Simulation summary

| crystal | case | functional | remark | shortest Ru-Ir distance [Å] | Bader charge of the Ru solute [e] | expansion normal to the boundary, relative to the clean one [Å] |
|---|---|---|---|---|---|---|
| ruthenium at a Σ3 (112)[11̄0] symmetrical tilt grain boundary in face-centered cubic iridium | substitutional (Ir replaced), solute loading 2.76 atoms per nm² | r²SCAN | the solute's site lies off the boundary plane | 2.64 | 0.37 | -0.02 |